Calculated properties

- 4H-carborundum, Mg replacing Si, 4H polytype, quasi-cubic silicon site, -1 charge state, spin-1/2, approximately Cs symmetry: PBEsol on HSE06 geometries (remark: a mean over unlike nuclei or directions) total net spin on carbon atoms 0.89 electrons, total net spin on magnesium atoms 0.04 electrons, total net spin on silicon atoms 0.07 electrons